Calculated properties

| Formula | Symmetry | Theory | Result |
|---|---|---|---|
| LaTiSbO₆ | #149 | r²SCAN | hole mass (in the ab plane) 12 m_e; hole mass (along c) 4.4 m_e |
| BaIrSnGe | #129 | r²SCAN | permittivity at 633 nm (ε1) -5.4; permittivity at 633 nm (ε2) 15 |
| LaMn₂O₅ | #55 | HSE06 | computed least direct gap 3.20 eV |
| Sr2Ca3Pt2 | C2/m | r²SCAN | permittivity at 633 nm (ε1) -5.9; permittivity at 633 nm (ε2) 11 |
| CsV₃[BP₂O₈(OH)₂]₂·2H₂O | #12 | r2SCAN+U | volume 10.4 Å³/atom |
| TlAuI₆ | #2 | r2SCAN+rVV10 shifted to the HSE06 gap | refractive index at long wavelengths 2.89; electronic permittivity 8.33; refractive index at 589 nm 3.61; birefringence at long wavelengths 0.651; birefringence at 589 nm 1.589; onset of direct absorption at 1 per μm 1.61 eV |
| Y₄Cu₃Ga | #166 | r²SCAN | interband ε2 (0.5 eV) 64; interband ε2 (0.75 eV) 37; interband ε2 (1 eV) 22; interband ε2 (1.25 eV) 16; interband ε2 (1.5 eV) 12; interband ε2 (2 eV) 12 |
| BaAuSn₂ | #63 | r²SCAN | resistivity times mean free path along worst axis 61.3 ×10⁻¹⁶ Ω m² |
| KCuO | #139 | r²SCAN | mean Bader basin volume (K) 20.9 Å³; mean Bader basin volume (Cu) 21.9 Å³; mean Bader basin volume (O) 15.2 Å³ |
| Ba₂Ag₄GeSb₃ | #115 | r2SCAN+rVV10 | quadrupole coupling size (Ge) 87.6 MHz; highest NQR line (Ge) 14.6 MHz |
| AgB₃O₅ | #33 | r2SCAN shifted to the HSE06 gap | refractive index at long wavelengths 1.76; electronic permittivity 3.11; refractive index at 589 nm 1.79; birefringence at long wavelengths 0.046; birefringence at 589 nm 0.046; Abbe number 48 |
| TbErCl₆ | #5 | r2SCAN+rVV10 | electron mass within layers 1.3 m_e; electron density of states mass 1.8 m_e; effective density of conduction states at 300 K 6.2e+19 per cm³; distance to the next conduction band 0.08 eV; hole mass 2.0 m_e; hole mass within layers 4.8 m_e |